Calculated properties

crystal, space group, method, result
trigonal Al2Ru2Ge, P-3m1, PBEsol, elastic constant C33 315.2 GPa; elastic constant C44 69.49 GPa; VRH Poisson's ratio 0.318; isotropic aggregate V_P 6.159 km/s; polycrystalline transverse sound velocity 3.183 km/s; elastic-constant Debye temperature T_D 427.5 K
Ti3NbN4, I4/mmm, PBEsol, elastic constant C33 679.8 GPa; elastic constant C44 150.3 GPa; VRH Poisson's ratio 0.243; isotropic aggregate V_P 9.477 km/s; polycrystalline transverse sound velocity 5.519 km/s; elastic-constant Debye temperature T_D 856.9 K
trigonal Pb3SSe2, P-3m1, PBEsol, elastic constant C33 79.61 GPa; elastic constant C44 48.81 GPa; VRH Poisson's ratio 0.265; isotropic aggregate V_P 3.443 km/s; polycrystalline transverse sound velocity 1.947 km/s; elastic-constant Debye temperature T_D 213.6 K
rhombohedral GaIn4N5, R-3m, HSE06, elastic constant C33 404.5 GPa; elastic constant C44 104.1 GPa; VRH Poisson's ratio 0.285; isotropic aggregate V_P 6.302 km/s; polycrystalline transverse sound velocity 3.454 km/s; elastic-constant Debye temperature T_D 503.0 K
tetragonal Sr4AsBiO, I4mm, PBEsol, elastic constant C33 73.39 GPa; elastic constant C44 25.21 GPa; VRH Poisson's ratio 0.230; isotropic aggregate V_P 3.899 km/s; polycrystalline transverse sound velocity 2.309 km/s; elastic-constant Debye temperature T_D 247.8 K
tetragonal SnPd6Ta, P4/mmm, HSE06, elastic constant C33 259.4 GPa; elastic constant C44 83.02 GPa; VRH Poisson's ratio 0.318; isotropic aggregate V_P 4.817 km/s; polycrystalline transverse sound velocity 2.488 km/s; elastic-constant Debye temperature T_D 332.1 K
Ca8Cd3Ag, P422, PBEsol, elastic constant C33 36.07 GPa; elastic constant C44 12.55 GPa; VRH Poisson's ratio 0.330; isotropic aggregate V_P 3.600 km/s; polycrystalline transverse sound velocity 1.816 km/s; elastic-constant Debye temperature T_D 191.4 K
tetragonal Ru2HfB2, I4/mmm, PBEsol, elastic constant C33 365.5 GPa; elastic constant C44 115.1 GPa; VRH Poisson's ratio 0.334; isotropic aggregate V_P 5.888 km/s; polycrystalline transverse sound velocity 2.937 km/s; elastic-constant Debye temperature T_D 430.4 K
BaB2GeO6, R-3, PBEsol, elastic constant C33 119.0 GPa; elastic constant C44 34.22 GPa; VRH Poisson's ratio 0.318; isotropic aggregate V_P 6.304 km/s; polycrystalline transverse sound velocity 3.255 km/s; elastic-constant Debye temperature T_D 478.2 K
tetragonal Co2Zr2Ca, I4/mmm, PBEsol, elastic constant C33 126.0 GPa; elastic constant C44 31.98 GPa; VRH Poisson's ratio 0.359; isotropic aggregate V_P 4.920 km/s; polycrystalline transverse sound velocity 2.308 km/s; elastic-constant Debye temperature T_D 288.4 K
CGe2Si7, R3m, PBEsol, elastic constant C33 220.6 GPa; elastic constant C44 55.23 GPa; VRH Poisson's ratio 0.251; Vickers hardness (empirical model) 8.589 GPa; isotropic aggregate V_P 7.350 km/s; polycrystalline transverse sound velocity 4.240 km/s
hexagonal Al3Ga2PtSc3, P-62m, PBEsol, elastic constant C33 201.0 GPa; elastic constant C44 97.77 GPa; VRH Poisson's ratio 0.210; isotropic aggregate V_P 6.062 km/s; polycrystalline transverse sound velocity 3.673 km/s; elastic-constant Debye temperature T_D 466.8 K
tetragonal ZnLa2O2, I4/mmm, PBEsol, elastic constant C33 74.97 GPa; elastic constant C44 9.40 GPa; VRH Poisson's ratio 0.328; isotropic aggregate V_P 3.833 km/s; polycrystalline transverse sound velocity 1.938 km/s; elastic-constant Debye temperature T_D 233.7 K
AgReO4, I41/a, PBEsol, elastic constant C33 72.87 GPa; elastic constant C44 8.40 GPa; VRH Poisson's ratio 0.400; isotropic aggregate V_P 2.916 km/s; polycrystalline transverse sound velocity 1.193 km/s; elastic-constant Debye temperature T_D 169.0 K
Ba4SnP, P4/mmm, PBEsol, "elastic constant C33 53.20 GPa; elastic constant C44 5.74 GPa; direction-averaged ω_p 1.940 eV; ħω_p,ab 1.915 eV; ω_p ∥ c 1.988 eV; direction-averaged resistivity scaling figure of merit (ρ_0λ) 38.45 10⁻¹⁶ Ω m²"
trigonal Sn3S3Se2Te, P3m1, rVV10, elastic constant C33 32.34 GPa; elastic constant C44 8.10 GPa; VRH Poisson's ratio 0.313
trigonal HfLaSbO6, P312, PBEsol, elastic constant C33 148.8 GPa; elastic constant C44 57.08 GPa; VRH Poisson's ratio 0.323; isotropic aggregate V_P 5.498 km/s; polycrystalline transverse sound velocity 2.814 km/s; elastic-constant Debye temperature T_D 386.8 K
tetragonal AgLaN, P4/nmm, HISS, elastic constant C33 143.6 GPa; elastic constant C44 47.59 GPa; VRH Poisson's ratio 0.257; isotropic aggregate V_P 4.617 km/s; polycrystalline transverse sound velocity 2.642 km/s; elastic-constant Debye temperature T_D 328.7 K
HfReS2Te2, P3m1, r2SCAN+rVV10, elastic constant C33 43.67 GPa; elastic constant C44 10.44 GPa; VRH Poisson's ratio 0.318
trigonal GaNbTiC, P-3m1, PBEsol, elastic constant C33 291.6 GPa; elastic constant C44 125.2 GPa; VRH Poisson's ratio 0.215; isotropic aggregate V_P 6.976 km/s; polycrystalline transverse sound velocity 4.202 km/s; elastic-constant Debye temperature T_D 577.0 K
tetragonal Nb2Ti2N3, I4/mmm, PBEsol, elastic constant C33 580.5 GPa; elastic constant C44 136.0 GPa; VRH Poisson's ratio 0.255; isotropic aggregate V_P 8.446 km/s; polycrystalline transverse sound velocity 4.847 km/s; elastic-constant Debye temperature T_D 718.1 K
tetragonal AcLi2BS4, I-42m, PBEsol, elastic constant C33 95.01 GPa; elastic constant C44 33.19 GPa; VRH Poisson's ratio 0.279; isotropic aggregate V_P 5.158 km/s; polycrystalline transverse sound velocity 2.855 km/s; elastic-constant Debye temperature T_D 358.9 K
rhombohedral In2Pt3Te2, R-3m, PBEsol, elastic constant C33 118.5 GPa; elastic constant C44 27.86 GPa; VRH Poisson's ratio 0.339; isotropic aggregate V_P 3.335 km/s; polycrystalline transverse sound velocity 1.646 km/s; elastic-constant Debye temperature T_D 199.9 K
tetragonal AuNi2CuN, P4/mmm, PBEsol, "elastic constant C33 310.6 GPa; elastic constant C44 63.86 GPa; direction-averaged ω_p 3.476 eV; ħω_p,ab 3.930 eV; ω_p ∥ c 2.313 eV; direction-averaged resistivity scaling figure of merit (ρ_0λ) 13.22 10⁻¹⁶ Ω m²"